Relaxed structures from a DFT study of a Si dangling bond (backed by three Si) near the interface of HfO2 on Si(001)

They can include metastable forms and reference structures, such as a clean host or a free molecule. Learned potentials proposed many of the starting structures, and made any amorphous part.

A reaction's end (ClH5Hf39O90Si104), relaxed in HSE06:
239
Lattice="10.8885 0 0 0 10.8885 0 -0.3885 -0.5417 31.6355" pbc="T T T"
O 1.232 9.42 0.094
O 6.472 9.638 0.051
O 1.208 4.296 0.31
Si 7.604 8.453 0.452
Si 0.139 10.571 0.498
Si 5.332 10.77 0.46
Si 2.377 3.185 0.57
Si 10.848 5.311 0.631
Si 2.305 8.312 0.7
Si 7.309 3.273 0.794
Si 5.757 5.081 0.756
Si 1.197 1.433 1.715
Si 9.282 9.561 1.745
Si 6.458 1.412 1.896
Si 9.235 4.134 1.861
Si 6.63 6.884 1.94
Si 3.85 9.593 1.884
Si 3.919 4.21 1.972
Si 1.077 6.845 2.005
Si 7.959 0.072 3.143
Si 10.642 2.715 3.131
Si 2.501 0.11 3.202
Si 5.205 8.216 3.244
Si 10.582 8.242 3.247
Si 5.154 2.749 3.318
Si 2.525 5.54 3.302
Si 8.005 5.543 3.297
Si 1.125 4.099 4.535
Si 1.116 9.61 4.548
Si 6.606 9.594 4.54
Si 9.308 1.398 4.552
Si 6.587 4.142 4.587
Si 3.861 6.888 4.649
Si 3.82 1.402 4.658
Si 9.321 6.878 4.671
Si 5.241 0.036 5.934
Si 10.651 0.049 5.934
Si 7.955 2.765 5.921
Si 10.703 5.475 5.939
Si 2.472 8.248 5.943
Si 2.459 2.777 5.964
Si 5.225 5.49 5.961
Si 7.928 8.242 5.955
Si 1.116 1.402 7.303
Si 6.597 1.399 7.298
Si 3.855 4.124 7.316
Si 9.324 4.12 7.279
Si 1.156 6.842 7.315
Si 6.588 6.861 7.301
Si 3.87 9.571 7.288
Si 9.304 9.575 7.316
Si 2.508 0.044 8.625
Si 7.971 5.492 8.619
Si 7.946 0.038 8.679
Si 5.229 2.751 8.66
Si 10.665 2.766 8.656
Si 2.514 5.484 8.69
Si 5.211 8.198 8.651
Si 10.663 8.195 8.662
Si 3.85 1.379 10.01
Si 9.324 1.406 10.016
Si 1.143 4.1 10.034
Si 6.62 4.138 9.974
Si 3.897 6.832 10.04
Si 9.316 6.813 10.024
Si 6.564 9.546 10.021
Si 1.175 9.557 9.986
Si 10.721 0.043 11.334
Si 7.98 2.803 11.34
Si 5.19 0.014 11.377
Si 2.505 2.728 11.391
Si 5.269 5.449 11.373
Si 10.686 5.461 11.401
Si 7.906 8.14 11.357
Si 2.524 8.203 11.361
Si 6.553 1.471 12.617
Si 9.324 9.536 12.579
Si 3.907 4.075 12.714
Si 1.214 6.81 12.718
Si 1.162 1.367 12.786
Si 9.336 4.102 12.786
Si 6.593 6.772 12.8
Si 3.851 9.528 12.782
Si 7.961 0.086 13.797
Si 10.658 8.18 13.944
Si 5.241 2.732 14.115
Si 2.622 5.451 14.085
Si 5.187 8.121 14.132
Si 2.511 0.007 14.179
Si -0.155 2.765 14.161
Si 7.969 5.409 14.192
Si 6.662 9.624 15.133
Si 9.221 1.348 15.294
Si 9.451 6.792 15.4
Si 1.096 9.44 15.407
Si 3.945 1.33 15.541
Si 1.298 4.119 15.502
Si 6.573 4.051 15.582
Si 3.904 6.748 15.628
Si 8.09 8.367 16.41
Si 10.307 -0.273 16.54
Si 1.963 7.64 16.638
Si 5.533 0.009 16.729
Si 0.321 5.883 16.705
Si 7.655 2.318 16.762
Si 2.904 2.982 16.875
Si 5.135 5.221 17.09
O 9.157 9.505 17.178
O 6.607 1.14 17.298
O 6.954 7.682 17.303
O 4.022 4.036 17.546
O 4.989 9.919 17.94
O 10.596 0.407 18.009
H 8.344 2.861 17.958
H 2.155 8.076 18.038
O -0.023 5.41 18.208
O 2.361 2.318 18.265
O 5.746 5.753 18.515
Hf 6.004 7.976 19.047
Hf 9.251 10.193 19.3
Hf 1.021 1.365 19.44
O 7.765 8.92 19.406
O 1.7 10.272 19.517
O 3.934 7.872 19.565
Hf 3.705 9.974 19.686
O 10.595 2.801 19.775
O 8.101 0.847 19.886
O 8.597 6.101 19.853
O 4.338 1.041 19.952
O 5.991 2.979 20.037
Hf 10.136 4.816 19.953
Hf 3.956 3.148 20.199
O 10.149 8.708 20.29
O 2.508 4.539 20.485
Hf 6.86 4.922 20.451
O 8.53 3.731 20.644
O 5.533 9.707 20.59
O 10.518 0.341 20.762
Hf 6.259 0.889 20.768
O 6.552 7.091 20.751
O 2.111 1.953 21.045
O 4.843 5.029 21.046
Hf 3.365 6.591 21.129
Hf 8.425 7.81 21.177
Hf 9.241 1.966 21.369
O 0.365 5.229 21.535
Hf 0.883 9.532 21.456
O 1.545 7.6 21.57
O 2.969 10.034 21.608
O 7.679 9.802 21.886
O 7.352 1.89 22.19
O 4.068 2.85 22.225
Hf 1.687 3.773 22.279
O 4.447 7.648 22.317
O 9.17 6.3 22.425
O 6.929 4.883 22.496
O 5.281 0.424 22.628
O -0.194 2.774 22.554
Hf 3.236 0.825 22.711
Hf 5.754 9.065 22.741
O 10.221 8.679 22.833
O 3.064 5.415 22.914
Hf 0.188 6.714 22.998
O 1.122 -0.299 23.247
Hf 5.035 4.494 23.208
O 7.46 7.903 23.268
O 9.277 0.698 23.388
O 2.075 2.202 23.654
Hf 8.665 9.691 23.73
Hf 7.875 5.942 24.021
Hf 0.25 1.424 24.07
Hf 6.828 1.438 24.105
O 0.902 4.996 24.054
O 1.663 7.69 24.338
O 5.96 3.181 24.407
O 6.732 10.307 24.4
O 3.368 -0.307 24.466
O 5.777 5.939 24.51
O 5.036 8.539 24.756
Hf 2.645 5.958 24.934
O 9.978 6.589 24.856
O 3.698 4.217 25.035
O 8.596 4.346 25.214
Hf 1.744 9.544 25.224
O 0.323 2.796 25.533
O 5.203 1.256 25.591
O 8.902 9.507 25.72
O 0.784 0.328 25.764
O 8.054 1.452 25.751
Hf 10.562 4.724 25.792
O 7.693 6.945 25.864
Hf 4.846 10.213 25.901
Hf 5.715 7.192 26.1
Hf 4.467 2.963 26.313
O 1.458 5.606 26.531
O 3.697 6.791 26.469
Hf 9.434 7.641 26.597
O 0.388 8.656 26.747
O 3.112 9.46 26.774
Hf 7.863 3.236 26.876
O 5.988 4.125 26.906
O 6.3 9.136 27.041
Hf 8.096 -0.197 27.305
Hf 0.577 1.758 27.333
O 2.653 2.595 27.288
O 9.839 3.28 27.359
O 9.95 5.87 27.535
O 9.926 0.385 27.843
O 4.596 0.245 27.955
O 7.166 1.626 27.988
Hf 2.373 6.568 28.113
O 6.17 6.685 28.123
O 9.006 8.808 28.244
O 1.502 0.126 28.552
O 3.764 5.223 28.613
Hf 0.059 9.581 28.573
O 7.863 4.302 28.711
O 4.82 2.89 28.832
Hf 3.224 9.893 28.811
Hf 5.905 4.834 28.904
O 0.724 2.908 28.985
O 1.736 8.383 28.987
Hf 2.646 3.542 29.122
Hf 10.149 4.45 29.106
O 1.3 5.264 29.181
Hf 6.423 8.432 29.167
O 7.042 10.383 29.188
Hf 5.746 1.12 29.289
O 4.462 8.42 29.286
H 9.864 0.441 30.423
O 10.21 -0.491 30.545
Cl 9.325 2.269 30.524
O 4.454 -0.024 30.641
O 7.481 7.413 30.577
O 2.782 2.474 30.808
O 5.357 4.92 30.816
H 6.757 2.388 30.941
O 9.879 5.33 30.877
H 2.58 7.076 31.204

A reaction's end (ClH5Hf39O90Si104), relaxed in HSE06:
239
Lattice="10.8885 0 0 0 10.8885 0 -0.3885 -0.5417 31.6355" pbc="T T T"
O 1.368 9.404 0.218
O 1.175 4.166 0.323
Si 7.649 8.427 0.39
Si 0.174 10.509 0.413
Si 5.343 10.715 0.421
Si 2.393 3.107 0.57
Si 10.863 5.223 0.662
Si 2.412 8.26 0.739
Si 5.905 4.997 0.769
Si 7.547 3.225 1.044
Si 1.237 1.347 1.709
Si 9.337 9.51 1.708
Si 6.517 1.333 1.911
Si 4.001 4.136 1.93
Si 6.721 6.848 1.918
Si 3.945 9.536 1.929
Si 1.142 6.776 1.983
Si 9.387 4.123 2.099
Si 8.022 -0.009 3.147
Si 2.557 0.053 3.205
Si 10.78 2.63 3.225
Si 10.632 8.182 3.22
Si 5.208 2.687 3.317
Si 2.602 5.468 3.277
Si 5.301 8.154 3.262
Si 8.056 5.554 3.372
Si 1.163 9.55 4.538
Si 9.362 1.327 4.569
Si 1.237 4.047 4.578
Si 6.632 4.095 4.598
Si 3.92 6.829 4.638
Si 6.684 9.534 4.568
Si 3.876 1.345 4.666
Si 9.401 6.865 4.714
Si 5.301 -0.018 5.94
Si 10.705 -0.016 5.946
Si 8.01 2.715 5.923
Si 2.524 8.192 5.933
Si 2.546 2.723 6.002
Si 5.271 5.44 5.974
Si 10.775 5.427 5.952
Si 7.998 8.207 5.999
Si 1.167 1.352 7.309
Si 6.649 1.355 7.306
Si 3.919 4.08 7.348
Si 9.378 4.074 7.279
Si 1.215 6.799 7.327
Si 6.639 6.814 7.311
Si 3.917 9.521 7.285
Si 9.364 9.538 7.353
Si 2.556 -0.007 8.629
Si 8.02 5.444 8.624
Si 7.994 0.003 8.697
Si 5.288 2.705 8.68
Si 10.713 2.72 8.66
Si 2.564 5.442 8.706
Si 10.719 8.148 8.681
Si 5.257 8.154 8.655
Si 3.891 1.336 10.015
Si 9.367 1.374 10.03
Si 1.182 4.061 10.042
Si 6.67 4.099 9.989
Si 9.358 6.77 10.031
Si 1.221 9.519 9.999
Si 6.603 9.508 10.027
Si 3.941 6.796 10.052
Si -0.128 0.006 11.342
Si 5.226 -0.024 11.384
Si 2.543 2.688 11.394
Si 8.022 2.767 11.356
Si 5.31 5.411 11.382
Si 10.722 5.421 11.409
Si 7.944 8.101 11.36
Si 2.564 8.166 11.373
Si 6.582 1.439 12.622
Si 9.354 9.504 12.581
Si 3.938 4.042 12.719
Si 1.243 6.78 12.723
Si 1.195 1.335 12.793
Si 9.368 4.072 12.799
Si 6.627 6.74 12.806
Si 3.883 9.496 12.791
Si 7.985 0.051 13.799
Si 10.685 8.153 13.948
Si 5.269 2.702 14.122
Si 2.644 5.419 14.085
Si 5.217 8.089 14.135
Si 2.54 -0.024 14.186
Si -0.127 2.733 14.165
Si 7.996 5.379 14.202
Si 6.68 9.599 15.14
Si 9.239 1.322 15.29
Si 9.469 6.772 15.403
Si 1.116 9.419 15.415
Si 3.962 1.308 15.547
Si 1.312 4.097 15.504
Si 6.591 4.027 15.591
Si 3.921 6.723 15.622
Si 8.108 8.346 16.419
Si 10.322 10.597 16.544
Si 1.981 7.615 16.636
Si 5.546 -0.013 16.734
Si 0.335 5.865 16.707
Si 7.675 2.293 16.764
Si 2.909 2.961 16.873
Si 5.137 5.201 17.087
O 9.175 9.486 17.182
O 6.629 1.111 17.297
O 6.971 7.66 17.309
O 4.024 4.019 17.535
O 4.993 9.899 17.945
O 10.589 0.413 18.005
H 8.371 2.832 17.956
H 2.175 8.048 18.037
O -0.025 5.41 18.211
O 2.345 2.307 18.256
O 5.728 5.75 18.51
Hf 5.973 7.986 19.025
Hf 9.231 10.216 19.292
Hf 1.001 1.387 19.445
O 7.724 8.96 19.396
O 1.675 10.287 19.523
O 3.907 7.878 19.562
Hf 3.678 9.987 19.694
O 10.577 2.825 19.772
O 8.579 6.126 19.842
O 8.084 0.875 19.875
O 4.336 1.046 19.937
O 5.975 2.997 20.032
Hf 10.116 4.839 19.958
Hf 3.95 3.15 20.227
O 10.111 8.734 20.294
Hf 6.831 4.933 20.444
O 2.491 4.544 20.489
O 8.509 3.757 20.646
O 5.491 9.705 20.602
O 6.52 7.101 20.723
O 10.492 0.365 20.753
Hf 6.249 0.862 20.771
O 2.096 1.965 21.052
O 4.82 5.039 21.056
Hf 3.341 6.601 21.131
Hf 8.381 7.829 21.15
Hf 9.211 1.988 21.368
O 0.349 5.267 21.532
Hf 0.857 9.567 21.46
O 1.524 7.633 21.57
O 2.945 10.056 21.615
O 7.61 9.885 21.875
O 7.309 1.908 22.18
O 4.059 2.856 22.25
Hf 1.659 3.802 22.279
O 4.423 7.658 22.312
O 9.146 6.347 22.405
O -0.223 2.815 22.541
O 6.905 4.922 22.49
O 5.234 0.436 22.637
Hf 3.183 0.844 22.738
O 10.197 8.729 22.84
Hf 5.697 9.097 22.752
O 3.045 5.424 22.928
Hf 0.166 6.76 22.991
O 1.087 -0.243 23.234
Hf 5.022 4.513 23.227
O 7.422 7.953 23.222
O 9.258 0.737 23.343
O 2.035 2.247 23.665
Hf 8.622 9.748 23.69
Hf 7.843 6.003 23.999
Hf 0.207 1.47 24.068
Hf 6.748 1.467 24.08
O 0.873 5.037 24.051
O 1.637 7.716 24.344
O 6 3.241 24.425
O 6.685 10.335 24.423
O 3.289 -0.279 24.487
O 5.738 5.986 24.494
O 4.967 8.573 24.748
O 9.941 6.643 24.828
Hf 2.622 5.98 24.946
O 3.673 4.231 25.082
O 8.561 4.417 25.189
Hf 1.646 9.562 25.264
O 0.245 2.849 25.525
O 5.101 1.308 25.561
O 8.02 1.504 25.696
O 8.873 9.591 25.679
O 0.708 0.388 25.774
Hf 10.527 4.794 25.76
O 7.656 7.027 25.826
Hf 4.758 10.249 25.896
Hf 5.682 7.235 26.088
Hf 4.377 2.969 26.398
O 1.421 5.656 26.542
O 3.674 6.798 26.494
Hf 9.414 7.752 26.558
O 0.341 8.702 26.732
Hf 7.786 3.284 26.783
O 3.036 9.457 26.775
O 5.925 4.181 26.882
O 6.221 9.16 27.025
Hf 8.009 -0.158 27.252
Hf 0.464 1.811 27.34
O 2.482 2.697 27.319
O 9.764 3.366 27.334
O 9.899 5.973 27.495
O 4.471 0.289 27.927
O 9.801 0.483 27.852
O 7.026 1.664 27.885
Hf 2.347 6.666 28.123
O 6.131 6.705 28.11
O 8.898 8.887 28.191
O 1.425 0.202 28.528
O 4.7 2.933 28.701
O 7.827 4.33 28.665
O 3.674 5.291 28.743
Hf -0.078 9.713 28.68
Hf 3.12 9.914 28.814
Hf 5.853 4.856 28.864
Hf 10.059 4.604 29.005
O 1.63 8.447 29.002
O 6.921 -0.469 29.123
O 0.51 2.967 29.074
Hf 2.475 3.621 29.127
Hf 6.35 8.462 29.146
Hf 5.659 1.152 29.244
O 1.19 5.353 29.157
O 4.367 8.398 29.196
O 7.484 7.399 30.504
O 10.238 10.228 30.525
O 4.381 -0.124 30.618
Cl 7.823 2.046 30.746
O 2.726 2.457 30.75
O 5.502 4.76 30.82
O 9.762 5.091 30.917
H 4.555 2.223 30.992
H 5.281 2.164 31.232
H 2.68 7.046 31.22
O 6.091 9.047 31.614
